First-principles data

Formula & Symmetry & Case & Functional & Unrelaxed formation energy [eV] & Change of net moment [μB] \\
\hline
cubic Hf6Pd7Al16 intermetallic & Fm-3m & neutral Pd-site vacancy, site 4a at 0 0 0, Pd-rich & r2SCAN meta-GGA & 2.88 & 0.0 \\
monoclinic Sn2WO5 (tin tungsten oxide) & P21/c & neutral O-site vacancy, site 4e at 0.31 0.11 0.65, O-rich & r²SCAN+rVV10 & 5.29 & 0.0 \\
rhombohedral Sr6YAlB6O18 & R-3 & neutral Al-site vacancy, Al-rich & r2SCAN meta-GGA & 14.41 & 3 \\
double perovskite PtZnLa2O6 & - & neutral La-site vacancy, La-rich & r2SCAN meta-GGA & 13.31 & 2.9 \\